compound  space group  system  method  remark  result
OsAl  Pm-3m  free-standing 0.45 nm diameter [110] nanowire, 5 atoms per repeat, as Al3Os2  PBEsol on rescaled r2SCAN geometries  this method missed its lab check on elements' work functions; partly reconstructed from the ideal cut  Φ 4.14 eV
clean Rh(100) surface after uptake of 3.5 I atoms/nm²  -  in-plane supercell area: 1.15 nm2  rev-vdW-DF2//r2SCAN+rVV10  r2SCAN+rVV10 missed its lab check on level shifts; r2SCAN+rVV10's magnetism here may be an artefact  electron work function 4.35 eV; Δφ vs. the unmodified surface -1.03 eV